DFT results

bare Cu(100), ordered monolayer of the phosphonic acid C12H27O3P (R-PO(OH)2 → RPO3H* + ½ H2, R = dodecyl), 4.51 molecules per nm², 2 per cell
functional: optB88-vdW on rev-vdW-DF2 geometries
remark: not checked against measurements; noisy by about 0.05 eV
bare-substrate work function: 4.85 eV

bare Mo(110), ordered monolayer of the carboxylic acid C12H24O3 (R-COOH → RCOO* + ½ H2, R = 11-hydroxyundecyl), 4.09 molecules per nm², 2 per cell
functional: r²SCAN+rVV10 on rev-vdW-DF2 geometries
remark: not checked against measurements
bare-substrate work function: 4.77 eV